Calculated properties

## monolayer of NbOI2-structured TaOFCl with its F above and its Cl below, optimized from a polar starting geometry
HSE06 on r2SCAN+rVV10 geometries results
remark: not checked against measurements; it has no polar well
electrostatic potential step ΔV (upper minus lower vacuum): -1.183 V

## monolayer AlGaSeTe2 in the α-In2Se3 structure (bottom to top: Te-Al-Se-Ga-Te), polar form: fourfold metal down, structure: reversed, fourfold metal up, lattice of the polar form
r2SCAN+rVV10 results
remark: not checked against measurements; the polar form is unstable
electrostatic potential step ΔV (upper minus lower vacuum): 1.453 V